Computed values

At the r2SCAN level, tungstia (WO3) [Pbcn, #60] (under 12 GPa) (remark: without LO-TO splitting) shows a highest-frequency Γ mode without LO–TO splitting of 1102 cm⁻¹.
According to GFN1-xTB (tight binding), Si2Ge3C [Imm2] (at 10 GPa) (remark: without LO-TO splitting) has a highest-frequency Γ mode without LO–TO splitting of 578 cm⁻¹.
At the PBEsol level, RbNaTa2O6 [Fm-3m] (remark: without LO-TO splitting) shows a highest-frequency Γ mode without LO–TO splitting of 919 cm⁻¹.
According to r2SCAN, AlCu5 [Cmmm, #65] (remark: without LO-TO splitting) has a highest-frequency Γ mode without LO–TO splitting of 303 cm⁻¹.